Within r²SCAN, wurtzite GaN alloyed with Sr and Ge at 4.17% and 4.17% of the cation sites, respectively (zero stress, one Ga<sub>44</sub>Sr<sub>2</sub>Ge<sub>2</sub>N<sub>48</sub> special quasirandom structure (SQS)) (remark: not checked against measurements) is found to have a low-frequency dielectric constant for E ⊥ c, clamped cell of 10.00 and a clamped static relative permittivity along the c axis of 11.09.

Within PBE0-D3(BJ)//ωB97X-D3(BJ), the reactant complex of the gas-phase reaction Hf(MeCp)2(CH3)2 + SiF(OH)(OSiH3)2 → Hf(OSiF(OSiH3)2)(MeCp)2(CH3) + CH4 (singlet; second reactant: a molecular model of a silanol beside a fluoride; surface modeled: silica) (remark: not checked against measurements) is found to have a relative enthalpy ΔH at 298 K (isolated reactants taken as zero) of -31.4 kJ mol⁻¹.

the reaction Ni(CH2CHCH2)Cp(g) + 5/2 SiH2Cl2(g) → NiSi2(s) + CpH(g) + 1/2 SiCl2(g) + 3/2 C2H2(g) + H2(g) + 4 HCl(g) was studied in ωB97M(2) with measured sublimation enthalpies and rev-vdW-DF2's formation energy of the solid (remark: the same calculation in ωB97M-V missed its lab check), where its change in enthalpy on reaction, ΔH, at 298 K equals 6.38 eV.

Magnesium substituting for gallium in alpha-Ga<sub>2</sub>O<sub>3</sub> [R-3c, No. 167] (defects of charge +1, no scattering by free electrons or holes, mean over crystal directions) was studied in HSE06 (partly with r²SCAN force constants) + T-matrix and Boltzmann transport (remark: the same calculation in r2SCAN missed its lab check on dopants that give free carriers; the defect's scattering is probably a little low), where its lattice thermal conductivity at room temperature for a defect concentration of 1 × 10¹⁷ cm⁻³ equals 14.7 W/m·K, its phonon thermal conductivity at room temperature and a defect density of 1 × 10¹⁸ cm⁻³ equals 14.7 W/m·K, its κ<sub>lat</sub>(300 K) at a defect concentration of 1×10¹⁹ cm⁻³ equals 14.4 W/m·K, its lattice heat conductivity for 1 × 10²⁰ defects per cubic centimetre at room temperature equals 12.6 W/m·K and its phonon thermal conductivity at room temperature and a defect density of 1 × 10²¹ cm⁻³ equals 7.31 W/m·K.

An In atom (bonded to 6 O; 3.92 Å from the defect) at interstitial H (charge -1; as H on metal; nearest metals In at 1.8 Å, Zn at 2.7 Å, In at 2.9 Å, In at 3.3 Å and Ga at 3.3 Å) in amorphous In-Ga-Zn oxide (In:Ga:Zn = 10:1:1) was studied in HSE06 on r²SCAN geometries (remark: such values missed their lab check, which had only other elements; a learned potential made the glass; the structure isn't a minimum in HSE06; usually not the lowest form at this charge), where its nuclear quadrupole interaction constant C_Q(¹¹⁵In) equals -208 MHz.

Within DD-PBE0 on HSE06 geometries, the aluminum-titanium pair (Al<sub>Mg</sub>–Ti<sub>Mg</sub>) in MgO (charge 0, spin 3/2, about C2v symmetry, nucleus: Ti with 6 O at 2.23 to 2.24 Å, part of the defect and with the most spin) (remark: transition-metal guests' couplings missed their lab check; much of the isotropic part may be the PAW potential's error; the orbital term is left out, and may be large) is found to have an isotropic part of the ⁴⁷Ti hyperfine tensor of 29.9 MHz.

CH<sub>3</sub>OH* + I* → CH<sub>3</sub>O* + HI* over Mo(110) at an I precoverage of 5.3 per nm² (cell cross-section 1.12 nm^2) was studied in r²SCAN+rVV10//rev-vdW-DF2 (remark: not checked against measurements; the layer rearranges into a higher form than its reference, and a lower one may exist), where its Δ<sub>r</sub>E for separately adsorbed species equals 0.75 eV.

the reactant-side complex (gas-phase protolysis, Al(C<sub>2</sub>H<sub>5</sub>)<sub>2</sub>(NH<sub>2</sub>) + NH<sub>3</sub> → Al(C<sub>2</sub>H<sub>5</sub>)(NH<sub>2</sub>)<sub>2</sub> + C<sub>2</sub>H<sub>6</sub>) (multiplicity = 1) was studied in PBE0-D3(BJ)//ωB97X-D3(BJ) (remark: not checked against measurements), where its relative enthalpy ΔH at 298 K (isolated reactants taken as zero) equals -85.1 kJ mol⁻¹.

Within r²SCAN ΔSCF on r²SCAN+rVV10 geometries, an N atom (bonded to 3 F, and to Ti of the surface) of intact adsorbed NF3 on bare anatase TiO2(101) (coverage 0.86 per nm²) (remark: not checked against measurements; at best metastable, as a reacted form is lower) is found to have an initial-state contribution to the N 1s core-level shift relative to N bonded to 3 F in gas-phase NF<sub>3</sub> of 0.99 eV.

Within LAK with a full core hole on r²SCAN geometries, the O atom (of those within 4 Å) whose 1s level changes most at an O vacancy (charge +2) in amorphous In-Ga oxide (In:Ga = 3:1) (remark: such values missed their lab check; a learned potential made the glass; some sites aren't minima in HSE06; some sites include a lasting rearrangement of the glass) is found to have an O K-edge XAS onset shift versus the same atom in the defect-free cell, averaged over 6 sites with 3 In neighbours of -0.48 eV, an O K-edge XAS onset shift vs. the same atom without the defect (mean of the 6 sites with 3 In and 1 Ga nearest neighbors) of -0.02 eV, an O K-edge XAS onset shift versus the same atom in the defect-free cell, averaged over 8 sites with 4 In neighbours of -0.18 eV, an O K-edge XAS center-of-mass shift vs. the same atom with no defect (avg. of 35 sites) of -0.11 eV, a shift of the intensity-weighted mean energy of the oxygen K-edge absorption from the same atom's defect-free value, minimum over 35 sites of -0.67 eV and an O K-edge XAS center-of-mass shift relative to the same atom with no defect (top of the range over 35 sites) of 0.49 eV.

A surface O atom (bonded to 2 Al, and to Si of the adsorbate; level with the adsorbate-free surface's top heavy atom; one of 2 alike) beside the adsorbed product of the step O-H* + O-SiHCl2* → (O)2SiHCl* + HCl (earlier: SiHCl3 binds at O-H and loses Cl as HCl) on hydroxylated alpha-phase Al<sub>2</sub>O<sub>3</sub> (0001) with 15.3 × 10¹⁴ bridging OH groups per cm² (surface coverage 0.73 nm⁻²) was studied in r²SCAN+rVV10 (remark: the product may have lower forms), where its shortest O–Al bond equals 1.84 Å, its longest O-Al bond distance equals 2.03 Å and its d(O–Si_ads) equals 1.62 Å.

Within PW6B95-D3(BJ)//ωB97X-D3(BJ), the gas-phase formation of Sc(CH<sub>3</sub>O)<sub>3</sub> and HBr from Sc(CH<sub>3</sub>O)<sub>2</sub>Br and CH<sub>3</sub>OH by protonolysis (remark: the same calculation in ωB97M-V missed its lab check on transition metals' reaction enthalpies) is found to have an enthalpy of reaction at 298 K of 48.9 kJ mol⁻¹.